Computed values

With LAK, we obtain for rutile TaO2 (space group P4_2/mnm) a DOS within ~0.2 eV of EF of 0.355 states/eV per atom. Calculations on Ba3SiSeS3O (space group R3m) with r2SCAN+D3(BJ)-ATM yield a static dielectric constant ε0 of 12.1.